Calculated properties

Cr1 O24 P6 Ti2 V3 in No. 1
functional: r²SCAN+U
average Bader volume of Cr: 7.6 Å3
average Bader volume of Ti: 9.0 Å3
average Bader volume of V: 7.9 Å3
average Bader volume of P: 2.8 Å3
average Bader volume of O: 15.0 Å3

CsPbNpO6 in Imma
functional: DFT (r2SCAN)
volume: 18.6 A^3/atom

Sc1 Sn2 Y1 Zn2 in No. 194
functional: DFT (r2SCAN)
σ_abs/V for a small spherical nanoparticle in water at λ = 400–700 nm: 13 μm²/μm³
σ_abs/V for a small spherical nanoparticle in water at λ = 700–1350 nm: 3.2 μm²/μm³

Au1 La2 Pt4 Sb3 in No. 115
functional: DFT (r2SCAN)
(ρλ)_max (worst transport axis): 60.2 ×10⁻¹⁶ Ω m²

Co1 O6 Ta1 W1 in No. 102
functional: r²SCAN+U shifted to the HSE06 gap
theoretical absorption threshold measured from the band-gap energy: 0.50 eV
photon energy hν at the 10 per micron onset of direct absorption: 3.20 eV
589 nm absorption coefficient due to k-conserving transitions: 0.75 per μm
ideal PCE at 0.5 μm absorber thickness (direct transitions only): 17.1 %

C3H9F6N3O2V2 in No. 17
functional: hybrid DFT (HSE06)
theoretical bandgap energy: 4.40 eV

As1 Ir1 Pd1 in No. 129
functional: DFT (r2SCAN)
absorptive part of the interband relative permittivity at 3 eV: 14
absorptive part of the interband relative permittivity at 5 eV: 8.3

Bi2 Co1 Sc6 in No. 189
functional: DFT (r2SCAN)
magnitude of ms(Co) with SOC: 1.10 μ_B
total ms (with SOC): 3.30 μB per formula unit

Al5 Sr1 Zn7 in No. 44
functional: DFT (r2SCAN)
formation energy: -0.09 eV/atom

Mg1 Ni8 in No. 139
functional: DFT (r2SCAN)
ωp: 5.11 eV
Fermi velocity vF (rms): 3.24 ×10⁵ m/s
product of electrical resistivity ρ and carrier mean free path λ: 8.76 ×10⁻¹⁶ Ω m²
smallest intraband plasma frequency: 5.00 eV
highest plasma frequency ωp in any direction: 5.16 eV
electrical resistivity times electron mean free path (ρ·λ) for transport along the best axis: 8.67 ×10⁻¹⁶ Ω m²

Co1 Ni4 O8 in No. 12
functional: r²SCAN+U
ωp: 2.36 eV
Fermi velocity vF (rms): 4.23 ×10⁵ m/s
product of electrical resistivity ρ and carrier mean free path λ: 38.9 ×10⁻¹⁶ Ω m²
smallest intraband plasma frequency: 2.17 eV
highest plasma frequency ωp in any direction: 2.46 eV
electrical resistivity times electron mean free path (ρ·λ) for transport along the best axis: 36.9 ×10⁻¹⁶ Ω m²

Ce1 In1 S4 Si1 in No. 2
functional: r²SCAN+rVV10
convex hull distance ΔE_hull: 41 meV per atom
cohesive energy per atom: 4.74 eV/atom
D_calc: 3.94 g/cc